Within LAK on r²SCAN geometries, an In atom (bonded to 6 O; 2.77 Å from the defect) at interstitial H (charge -1; as a hydroxyl; nearest metals Zn at 2.2 Å, In at 2.6 Å, Ga at 2.6 Å, In at 2.7 Å and In at 2.8 Å) in amorphous InGaZnO4 (cooled at 3 K/ps) (remark: such values missed their lab check, which had only other elements; a learned potential made the glass; metals trap two of the electrons, and in HSE06 such forms are almost never as stable as charge +1; includes a lasting rearrangement of the glass) is found to have a QCC C_Q for In-115 of -137 MHz.